1. TmMoO4F [C2/m, #12], Nb(Mo) center: r2SCAN with HSE06 band edges (remark: further charges may be stable; 4f levels left out) transition level above valence band (0/-1) 1.60 eV, transition level below conduction band (0/-1) 3.62 eV